| Compound | Space group | Theory | Result |
|---|---|---|---|
| Pd₂₅Ge₉ | P3̄, #147 | r2SCAN meta-GGA | elastic stiffness constant C11 216 GPa; elastic stiffness constant C12 140 GPa; elastic stiffness constant C13 149 GPa; elastic stiffness constant C33 223 GPa; elastic stiffness constant C44 37.6 GPa; elastic stiffness constant C14 3.3 GPa |
| C8H9NO5S | P-1 | r2SCAN+rVV10 | elastic stiffness constant C44 16.0 GPa; elastic stiffness constant C55 5.7 GPa; elastic stiffness constant C66 3.3 GPa; elastic stiffness constant C14 1.0 GPa; elastic stiffness constant C15 0.7 GPa; elastic stiffness constant C16 0.8 GPa |